CuBSSe (Cc), (010) surface, 3.6 Å film by BEEF-vdW (remark: doubtful: it includes the strain energy of another functional's geometry) -> E_surf 0.2 J/m²
tetragonal TiCoNiCu(110) surface (P4mm, tetragonal), thickness t = 6.3 Å by AM05 (remark: doubtful: it includes the strain energy of another functional's geometry) -> E_surf 2.5 J/m²
YPdNiIn (F-43m), (110) surface, 9.3 Å film by MACE-MPA-0 (machine-learned potential) -> E_surf 0.9 J/m²
orthorhombic Ti2Mo2CN(010) surface (Imm2, orthorhombic), thickness t = 6.3 Å by r2SCAN meta-GGA -> E_surf 2.1 J/m²
monoclinic Ba2Cu2HfS5(010) surface (C2/m, monoclinic), thickness t = 3.9 Å by HSE06 hybrid DFT (remark: doubtful: it includes the strain energy of another functional's geometry) -> E_surf 0.4 J/m²
hexagonal Ti4Co3(0001) surface (P6_3/m, hexagonal), thickness t = 10.5 Å by optB86b-vdW (remark: doubtful: it includes the strain energy of another functional's geometry) -> E_surf 2.4 J/m²
Ti2NbGe2 (P4/mbm), (100) surface, 6.8 Å film by HSEsol (remark: doubtful: it includes the strain energy of another functional's geometry) -> E_surf 2.7 J/m²
Ta5Au (Cmmm), (100) surface, 6.9 Å film by r2SCAN meta-GGA -> E_surf 2.8 J/m²
hexagonal Cu3Zn(10-10) surface (P6_3/mmc, hexagonal), thickness t = 8.8 Å by DFT (PBEsol) -> E_surf 1.5 J/m²
Pd3Ge4 (R-3m), (11-20) surface, 3.9 Å film by DFT-LDA (remark: doubtful: it includes the strain energy of another functional's geometry) -> E_surf 1.2 J/m²
AgCu4 (P4/nmm), (101) surface, 10.7 Å film by DFT (PBEsol) -> E_surf 1.6 J/m²
tetragonal LaCu2P2(100) surface (I4/mmm, tetragonal), thickness t = 7.7 Å by HSE06 hybrid DFT (remark: doubtful: it includes the strain energy of another functional's geometry) -> E_surf 1.1 J/m²
tetragonal MgLaZnIn2(100) surface (I-4m2, tetragonal), thickness t = 9.0 Å by BLYP (remark: doubtful: it includes the strain energy of another functional's geometry) -> E_surf 0.7 J/m²
tetragonal PdAg8(110) surface (I4/mmm, tetragonal), thickness t = 12.1 Å by HISS (remark: doubtful: it includes the strain energy of another functional's geometry) -> E_surf 0.9 J/m²
monoclinic TiCoNi4Al4(010) surface (Cm, monoclinic), thickness t = 8.1 Å by SevenNet-l3i5 (machine-learned potential) -> E_surf 1.6 J/m²
orthorhombic SrAuGa2Sn(100) surface (Imm2, orthorhombic), thickness t = 8.7 Å by mBEEF (remark: doubtful: it includes the strain energy of another functional's geometry) -> E_surf 0.8 J/m²